DFT results

Calculations on Mn2CrS6 (C2/m) with r²SCAN+rVV10 yield a nearest-neighbour bond length d(Mn–S) of 2.32 Å and a nearest-neighbour bond length d(Cr–S) of 2.37 Å.
With DFT (r2SCAN), we obtain for Hf2CuC (Cmcm) a nearest-neighbour bond length d(Hf–C) of 2.27 Å and a closest Cu–Cu contact distance of 2.62 Å.
Calculations on La6CoRhPt2 (R3) with DFT (r2SCAN) yield a nearest-neighbour bond length d(La–Co) of 2.84 Å, a nearest-neighbour bond length d(La–Pt) of 2.93 Å and a nearest-neighbour bond length d(La–Rh) of 2.94 Å.
With r²SCAN+rVV10, we obtain for SrPb2US6 (R3) a nearest-neighbour bond length d(U–S) of 2.55 Å, a nearest-neighbour bond length d(Pb–S) of 2.87 Å and a nearest-neighbour bond length d(Sr–S) of 2.90 Å.
With r²SCAN+rVV10, we obtain for NaTlUS3 (P21/m) a nearest-neighbour bond length d(U–S) of 2.62 Å, a nearest-neighbour bond length d(Na–S) of 2.85 Å and a nearest-neighbour bond length d(Tl–S) of 3.01 Å.
Calculations on W2Cr4Al3C3 (C2/c) with DFT (r2SCAN) yield a nearest-neighbour bond length d(Cr–C) of 1.98 Å, a nearest-neighbour bond length d(W–C) of 2.06 Å and a nearest-neighbour bond length d(Cr–Al) of 2.65 Å.
With DFT (r2SCAN), we obtain for Sc2RhSi3 (P63/mmc) a nearest-neighbour bond length d(Rh–Si) of 2.31 Å and a nearest-neighbour bond length d(Sc–Si) of 2.89 Å.
With DFT (r2SCAN), we obtain for Ba4AuZn2 (Cmcm) a closest Zn–Zn contact distance of 2.49 Å, a nearest-neighbour bond length d(Ba–Zn) of 3.34 Å and a nearest-neighbour bond length d(Ba–Au) of 3.36 Å.
Calculations on AgSnNb2S4 (P-3m1) with DFT (r2SCAN) yield a nearest-neighbour bond length d(Ag–S) of 2.39 Å, a nearest-neighbour bond length d(Nb–S) of 2.48 Å and a nearest-neighbour bond length d(Sn–S) of 2.81 Å.
With r²SCAN+rVV10, we obtain for SiC3H9Cl (P21/m) a nearest-neighbour bond length d(C–H) of 1.09 Å, a nearest-neighbour bond length d(Si–C) of 1.85 Å and a nearest-neighbour bond length d(Si–Cl) of 2.11 Å.
With r²SCAN+rVV10, we obtain for C4H7GaO8 (Ibam) a nearest-neighbour bond length d(H–O) of 0.97 Å, a nearest-neighbour bond length d(H–C) of 1.10 Å, a nearest-neighbour bond length d(C–O) of 1.24 Å and a nearest-neighbour bond length d(Ga–O) of 1.91 Å.
Calculations on HgTcF6 (C2/m) with r²SCAN+rVV10 yield a nearest-neighbour bond length d(Tc–F) of 1.93 Å and a nearest-neighbour bond length d(Hg–F) of 2.23 Å.